Within DFT-r2SCAN, Mg6Zn5In [Imm2] is found to have a mean distance from Zn to its 12 nearest neighbours of 3.038 Å.